First-principles data

formula & case & functional & remark & ⟨d(N–O)⟩ (defect N, 3 neighbors, 96-site cell, 1 k-point) [Å] \\
\hline
m-hafnia & defect pair of an interstitial nitrogen atom and substitutional zirconium on the hafnium site, C1-symmetric defect with net charge +3 & PBEsol at r²SCAN's lattice & the structure may be metastable in r2SCAN & 1.423 \\